Simulation summary

PET-OMat-S (machine-learned potential) run on orthorhombic barium monosilicide (BaSi) in Cmcm, #63, (100) surface, 9.9 Å film finished: γ_surf = 0.58 J/m^2
DFT (PBEsol) run on tetragonal Mo₂Co₂Ni(110) slab in I4/mmm, #139, 3.7 Å film finished: N(E) within ~0.2 eV of EF = 1.229 states/eV per atom, spin polarisation near the Fermi level = -53.54 %, largest local magnetic moment (spin contribution) = 1.446 μ_B